{"compound": "alpha-quartz O₂Si", "space_group": "P3₂21, #154", "system": "Ge–H complex (Ge(Si)–Hᵢ), total magnetization (μB): 0 for q = +1, 1 for q = 0", "method": "r2SCAN", "remark": "it has rearranged away from the named sites; one charge is never the lowest (negative U); one vibration describes it poorly; such values missed their lab check", "dimensionless Huang–Rhys coupling constant S for the defect relaxing in charge state +1 from its charge 0 geometry": 80, "effective phonon energy ħΩ in charge state +1, along the +1/0 configuration coordinate [meV]": 35, "effective phonon energy ħΩ in charge state 0, along the +1/0 configuration coordinate [meV]": 29, "spectral width of the emission at T = 0 K (h⁺ capture, initial q = 0) [eV]": 0.56}